| crystal | symmetry | system | method | remark | result |
|---|---|---|---|---|---|
| a-Ga2O3 | - | reaction Ga-O + H2S → Ga-SH + H-O of one molecule with one Ga-O bond, at one 1.79 Å bond picked for a low transition state and for a low product, with the attacked Ga bonded to 4 O, and the leaving O to 2 Ga at an angle of 103° to the bond, in the product | r2SCAN+rVV10 | a learned potential made the glass; other bonds change too; the molecule falls apart with next to no barrier; the attacked bond doesn't fully break | Ga–O distance for the scissile bond (attacked to departing atom) 2.08 Å; Ga(attacked)–S(molecule) distance 2.33 Å; S–H distance (S from the molecule, H the transferred atom) 3.91 Å; leaving O–transferred H separation 0.98 Å |
| AlCl3* decomposition to AlCl2* + Cl* over Al/Rh-terminated RhAl(110) with 15.8 atoms/nm² of predeposited rhodium | - | supercell area of 1.01 nm² | harmonic transition-state theory on RPBE//rev-vdW-DF2 | may be too fast, as any rise to the separated fragments isn't counted | log₁₀ of the surface reaction probability per collision from the gas phase at 300 °C 0.0 |
| α-cristobalite SiO2(101) slab bearing 4.9 single silanols (≡Si-OH) per square nanometer of surface | - | band of the antisymmetric C-H stretch of CH3 bonded to N (the lower in wavenumber of 2 such; 2 modes per cell) at the reacting site after the step Al-O-H* + Hf(NMe2)4 → Al-O-Hf(NMe2)3* + HNMe2 (earlier: AlMe3 monomer binds at O-H and loses Me as CH4, then H2O replaces the grafted group's Me with OH, releasing CH4 (twice)), 1.6 nm² surface cell | r2SCAN+rVV10 | such values missed their lab check in r2SCAN+rVV10; the product may have lower forms | ω_harm (lowest mode of the band) 2969 1/cm; max. harmonic freq. in the band 2980 1/cm |
| adsorbate-free wurtzite-type ZnO(10-10) | - | surface O atom (bonded to 3 Zn, and to Ge of the adsorbate; level with the adsorbate-free surface's top heavy atom) beside reacted GeH4 (split into GeH3 (on O) and H (on Zn)), adsorbate coverage of 0.75 per nm² | r2SCAN ΔSCF on r2SCAN+rVV10 geometries | its lab check passed, but had no case like this; other products may be lower | O 1s binding energy (referenced to the vacuum level of the adsorbate-free surface, calibrated to one measured line) 536.35 eV; O 1s relative binding energy (substrate line set to zero) 0.88 eV; initial-state contribution to the O 1s core-level shift relative to the substrate peak 0.54 eV; final-state relaxation term in BE(O 1s) − BE(substrate O 1s) 0.34 eV |
| Si–N bond-breaking reaction of Si(NH2)F2-NHSiH3 (a cluster representing silicon nitride) with F⁻ and NH4⁺ in water | - | 3 additional explicit water molecules, 1 M preassociated etchant, associative pathway | PBE0-D3(BJ)/SMD//B3LYP-D4 | this method missed its lab check | relative Gibbs energy of TS4 (hydrogen transfer, 25 °C, separated reactants taken as zero) -23.6 kJ/mol; ΔG of adduct intermediate IM4 with respect to the separate reactants at 25 °C -40.2 kJ/mol; free energy of TS5 (Si-N bond breaking) at 25 °C with respect to the separated reactants -12.3 kJ/mol; Gibbs energy ΔG of the post-reactive complex relative to the reactants at infinite separation (25 °C) -50.8 kJ/mol |
| dissociation of adsorbed CH3OH into adsorbed CH3O and H on PF3-precovered Ru(0001) (2.9 PF3 per nm²) | - | supercell area of 1.02 nm² | r2SCAN+rVV10//rev-vdW-DF2 | the same calculation in rev-vdW-DF2 missed its lab check on clean surfaces' barriers; any barrier to entering the layer is left out | ETS − E(gas-phase reactant) -0.11 eV |
| θ-phase TaN(0001) with one monolayer of NH occupying the lattice sites of the next N layer | - | reaction N-Ta(NtBu)(NEt2)2* + H → N-Ta(NtBu)(NEt2)(NEtCHMe)* + H2 (hydrogen abstraction by a radical; following N-H* + Ta(NtBu)(NEt2)3 → N-Ta(NtBu)(NEt2)2* + HNEt2; the grafted Ta is bonded to one N of the surface), 0.89 nm² supercell | r2SCAN+rVV10 | not checked against measurements; no saddle was found | activation energy relative to the initial point of the path 0.00 eV |
| zincblende Si0.5Ge0.5 | - | Mn-on-Si substitution, an ordered alloy, charge -2, spin 5/2, about Td symmetry, nucleus: Si with 4 Ge at 2.39 to 2.40 Å, 7.88 Å from the atom with the most spin, mean of 12 alike | DD-PBE0 on HSE06 geometries | - | Voronoi spin population of the atom 0.005 electrons |
| amorphous indium gallium zinc oxide with an atomic ratio of In:Ga:Zn = 2:1:2 | - | O atom (bonded to 1 Ga and 2 Zn; 2.76 Å from the defect) at an O vacancy (charge +2; the missing O was bonded to 2 In and 1 Zn; nearest metals In at 1.7 Å, In at 2.4 Å, Zn at 2.8 Å, Ga at 3.1 Å and Zn at 3.5 Å) | LAK on r2SCAN geometries | such values missed their lab check; a learned potential made the glass | ¹⁷O quadrupolar coupling constant C_Q 4.12 MHz |
| bare (10-10) face of GaN | - | C atom (bonded to 2 F and C, and to N of the surface; one of 2 alike) of intact adsorbed hexafluorobutadiene, adsorbate coverage of 1.01 per nm² | HSE06 ΔSCF on r2SCAN+rVV10 geometries | its lab check passed, but had no case like this | C 1s binding energy (referenced to the vacuum level of the adsorbate-free surface, calibrated to one measured line) 294.65 eV |
| zincblende zinc selenide | F-43m | Ga-on-Zn substitution, q = +1, defect density 1×10²⁰ cm⁻³, RTA at 300 K, without phonon-carrier scattering | HSE06 (partly with r2SCAN force constants) + T-matrix and Boltzmann transport | the same calculation in r2SCAN missed its lab check on dopants that give free carriers; the defect's scattering is probably a little low | phonon frequency f_50 at 50% of the accumulated κph 1.4 THz; phonon mean free path (MFP) at which cumulative κ reaches 50% of the total 100 nm |
| gaseous Sn(CH3)I3 | - | - | ωB97X-D3(BJ) | - | μ_tot 2.20 D |